- NSc2Zn(150) in Cmcm: r2SCAN meta-GGA surface energy γ 1.29 J m⁻²
- Hf2Ti3Ge3 in P63/mcm: r2SCAN meta-GGA elastic shear modulus 76 GPa, Young modulus 191 GPa
- Y2Zn3 in Cmcm: r2SCAN meta-GGA density 5.80 g/cm3, decomposition energy (negative if stable) 25 meV/atom, cohesive energy 2.93 eV atom⁻¹, density of states at the Fermi level 0.68 per eV per atom
- Cr7MoO32Sr8 in P1: r2SCAN meta-GGA elastic shear modulus 28 GPa, Young modulus 73 GPa